Simulation summary

We ran ωB97M-V/C-PCM//B3LYP-D4 on Si–O bond cleavage in Si(OH)F2-OSi(OH)3 (SiO2 cluster model) by HO2⁻ in aqueous solution with the anion's O–O bond left intact (microsolvated by 3 extra waters, 1 mol/L etchant, associative route) (remark: this method missed its lab check) and found that its effective activation Gibbs energy at 25 °C (maximum rise above the lowest preceding minimum, reactants and off-path minima included) is 84.7 kJ mol⁻¹ and its log10 of the pseudo-first-order Eyring rate constant per bond in s⁻¹ at 25 °C and 1 mol/L etchant is -2.0.

We ran PBEsol on rescaled r2SCAN geometries on an additional Br atom in a-Ru50Ta50 (average over simulation cells, zero-point energy not included) (remark: not checked against measurements; the chain of hops may not join up in DFT; for H in metallic glasses such barriers are mostly above the measured ones; a learned potential made the glass) and found that its activation energy for permeation per atom relative to Br2 gas is 3.80 eV.

When tetragonal P42/nmc HfO2 with Ca and W substituting 3.12% and 3.12% of the cations, respectively (cell and ions relaxed to zero stress, single Hf30CaWO64 SQS cell) is calculated with PBEsol (remark: not checked against measurements; the tetragonal cell is distorted, and is tetragonal only on average), the calculated energy gap (counting any defect levels) is 2.78 eV.

When the reactant adduct in the vapor-phase protolysis step HfCl4 + CH3SH → Hf(CH3S)Cl3 + HCl (calculated as a singlet) is calculated with ωB97X-D3(BJ), the length of the Hf–Cl bond that is cleaved in the reaction is 2.35 Å, the MBO of the Hf–Cl bond that breaks in the reaction is 1.09, the length of the H–S bond that is cleaved in the reaction is 1.34 Å, the MBO of the H–S bond that breaks in the reaction is 0.94, the distance between the Hf and S atoms that become bonded in the reaction is 2.77 Å and the Mayer bond order of the Hf–S bond formed in the reaction is 0.43.

We ran r2SCAN on a Ga dangling bond (backed by three N) with added H near the interface of Si3N4 on the polar faces of GaN (0.6 Å into the GaN from interface 1, the Ga face, (0001), of GaN against Si3N4) (remark: one site in one model; a lower structure may be missing; a form with H as a separate proton is probably lower; not checked against measurements) and found that its EB for H relative to H_i 4.9 Å into GaN (EF at GaN VBM, EB > 0 bound) is -1.65 eV.

When the etch step (*N)SiF3 + Cl2(g) → *NCl + SiClF3(g) (Cl2 breaking the last Si-N back bond; once the site has reacted with 2 HF; the site also has a dative bond) on (0001) surface of β-Si3N4 terminated by NH2 (6.0 nm⁻²) and NH (6.0 nm⁻²) (A_cell = 1.50 nm²) is calculated with r2SCAN+rVV10 (remark: not checked against measurements; other bonds change too; the by-product is still bonded; the reference surface relaxed to a lower form), the ΔE_rxn from isolated reactants to adsorbed products (before desorption) is -0.64 eV and the E_des of the gaseous product is 0.65 eV.

We ran TASK on r2SCAN+rVV10 geometries on a shorted capacitor of tetragonal (P4mm) PbTiO3 (001) on SrO-ended SrRuO3(001) and under Ir(001) (17 cation planes thick, ending in TiO2, cubic perovskite SrRuO3 and fcc Ir strained to fit the film, abrupt single-domain model, polarized away from the top interface) (remark: not checked against measurements; carriers spilled into the film in r2SCAN+rVV10, so barriers and fields reflect a pinned band edge, not the interface) and found that its out-of-plane electric field in the film (negative when opposite to the polarization) is -3.4 MV/cm.

We ran HSE06 on r2SCAN geometries on a Ga atom (bonded to 4 O; 2.43 Å from the defect) at interstitial H (charge +1; as a hydroxyl; nearest metals Ga at 2.4 Å, Ga at 2.5 Å, Ga at 2.9 Å, Ga at 3.0 Å and Ga at 3.0 Å) in amorphous Ga-Zn-O with Ga:Zn = 5:1 (remark: such values missed their lab check; a learned potential made the glass) and found that its ⁷¹Ga NMR quadrupolar coupling parameter C_Q is -13.4 MHz.